Simulation summary

| crystal | symmetry | functional | strain at the best match to Si(001) that keeps its symmetry [%] | smallest cell that fits Si(001) within 2% [Å²] | strain at the best simple match to Si(001) that keeps its symmetry [%] | strain at the best simple match to Si(001) [%] |
|---|---|---|---|---|---|---|
| ordered CaPbZr0.5Ti1.5O6 | P4 | r²SCAN | 1.2 | 30 | 1.2 | 1.2 |
| NaCuTa2O6 | P4_2/nmc | r²SCAN | 1.0 | 59 | 1.0 | 1.0 |
| NaLa2CuGa2Ta2O12 | P4_2/n | r²SCAN | 0.0 | 59 | 0.0 | 0.0 |
| ordered CaCd0.5Zn0.5ZrTiO6 | P4_2 | r²SCAN | 0.5 | 59 | 0.5 | 0.5 |
| alpha-Zn3P2 | - | r²SCAN | 4.1 | 133 | 4.1 | 4.1 |